Q: What does RPBE//r²SCAN+rVV10 give for the reaction SiH2Br2(g) → SiH2Br* + Br* (dissociative adsorption) at two bonded surface atoms (bare Si and bare Si) on otherwise passivated Si(110):H surface (simulation cell of area 1.25 nm²) (remark: r2SCAN+rVV10 missed its lab check on barriers)?
A: The E_act (adsorbed reactants → TS) is 0.03 eV, the saddle-point energy relative to the reactant asymptote is 0.22 eV, the activation energy of the backward reaction is 1.69 eV and the effective barrier (largest climb from any state to a later one along the reaction path) is 0.22 eV.